Simulation summary

| Crystal | System | Method | Remark | ΔG_ads (harmonic approximation, 200 °C, 10 Pa) [eV] | ΔG_ads (harmonic approximation, 300 °C, 10 Pa) [eV] | ΔG_ads (harmonic approximation, 400 °C, 10 Pa) [eV] |
|---|---|---|---|---|---|---|
| Al(iPr-amd)Cl2 adsorbed on Al/Cu-terminated θ-CuAl2(101) | iPr-amd: N,N'-diisopropylacetamidinate | r2SCAN+rVV10//rev-vdW-DF2 | the same calculation in rev-vdW-DF2 missed its lab check on binding energies | 0.21 | 0.52 | 0.84 |
| Ir(C2H4)2Cp adsorbed on Ir(211) | - | r2SCAN+rVV10//rev-vdW-DF2 | the same calculation in rev-vdW-DF2 missed its lab check on binding energies; an adsorbate's ring lies on the surface, and has nearly left its metal; some starts fell apart, so it may be short-lived | -4.30 | -4.00 | -3.70 |
| PH₃(ads) on RuAl(110) with Al/Ru termination | - | rev-vdW-DF2 | this method missed its lab check on binding energies; some starts fell apart, so it may be short-lived | -0.57 | -0.35 | -0.13 |
| MoO₂I₂ adsorbate on a Mo/Si-terminated (110) slab of tetragonal MoSi₂ | - | optB88-vdW//rev-vdW-DF2 | the same calculation in rev-vdW-DF2 missed its lab check on binding energies | -2.99 | -2.70 | -2.41 |
| CH₂CHCHCH₂* on Al-terminated Ni₂Al₃(101̄1) | - | optB88-vdW//rev-vdW-DF2 | the same calculation in rev-vdW-DF2 missed its lab check on binding energies | -1.23 | -0.95 | -0.67 |
| CH3C(CH2)OH adsorbed on Al/Cu-terminated η2-CuAl(001) (axes b < c < a) | - | r2SCAN+rVV10//rev-vdW-DF2 | the same calculation in rev-vdW-DF2 missed its lab check on binding energies | -0.43 | -0.15 | 0.14 |
| N₂ adsorbed on the Rh (100) facet | - | optB88-vdW//rev-vdW-DF2 | the same calculation in rev-vdW-DF2 missed its lab check on binding energies | 0.55 | 0.80 | 1.05 |
| MeCpH adsorbed on Si-terminated ZrSi2(021) (axes c < a < b) | MeCpH: 1-methylcyclopentadiene | r2SCAN+rVV10//rev-vdW-DF2 | the same calculation in rev-vdW-DF2 missed its lab check on binding energies | -0.27 | 0.02 | 0.32 |
| cyclo[CH(CH3)CH2CH2CH2CH2] adsorbed on Al-terminated D023-ZrAl3(110) | - | r2SCAN+rVV10//rev-vdW-DF2 | the same calculation in rev-vdW-DF2 missed its lab check on binding energies | 0.72 | 0.96 | 1.19 |